Computed values

PBE+U run on Cu2ZnV3O8 in #12 finished: maximum local spin moment = 1.350 Bohr magnetons
rSCAN run on Heusler TiCo2Mn in Fm-3m, +3.6% shear strain between [110] and [001] (remark: doubtful) finished: magnetization M = 1.26 μB/atom
PET-MAD-S 1.6+D3(BJ) (machine-learned potential) run on ordered Sn0.5Si0.5C in #156, under uniaxial strain of -1% in the [0001] direction finished: volume = 13.0 Å^3/atom
DFT (PBE) run on Ba2CaMnP3 in #64 finished: magnetization M = 0.00 μB/atom
PBE+U run on FeNiO2 in #12 finished: maximum local spin moment = 3.534 Bohr magnetons
rigid-ion Morse (force field) run on 2H-CuAlO2 in P63/mmc, -4.5% uniaxial strain along [0001], other dimensions held finished: elastic strain energy = 56.50 meV per atom, uniaxial stress (+ tensile, − compressive) = -43.90 GPa
PET-OMat-S (machine-learned potential) run on ordered BaZr0.5Ti0.5O3 in #123, pressure: 4 GPa finished: volume = 13.8 Å^3/atom
DFT (PBE) run on Hf2N2S in #71 finished: total energy with respect to the P63/mmc structure = 51.43 meV per atom
SevenNet-0+D3(BJ) (machine-learned potential) run on Sr2PbSnO6 in #12 finished: bulk modulus K = 127 GPa
non-SCC DFTB (tight binding) run on orthorhombic tridymite (silica) in #20, under uniaxial strain of +0.5% in the [100] direction finished: elastic strain energy = 0.049 meV per atom, uniaxial stress (+ tensile, − compressive) = 0.229 GPa
LAK run on AgInI2, isolated sheet, uniaxial Δa/a0 = -0.8%, with a the shortest lattice vector (remark: doubtful) finished: directionally averaged hole effective mass (harmonic mean) = 0.862 m0
PET-OMAD-S (machine-learned potential) run on GaIn2BN4 in #156 finished: enthalpy of formation = -0.04 eV per atom
DFT (PBEsol) run on ordered Mg0.5Zn0.5O in #26 finished: longest center-to-vertex distance in the O coordination polyhedron = 1.984 angstrom
DFT (PBE) run on TaNbS5 in I4mm finished: electronic density of states near the Fermi level (within about 0.2 eV) = 0.448 states/eV per atom
DFT (PBEsol) run on Ni3In2 in #166, +2.4% shear deformation between [11-20] and [1-100] finished: electronic density of states near the Fermi level (within about 0.2 eV) = 0.516 states/eV per atom
DFT (PBE) run on TaWMoN3 in R3, -0.75% biaxial strain in the (0001) plane (remark: without LO-TO splitting) finished: maximum zone-center phonon frequency (no LO-TO splitting) = 551 cm^-1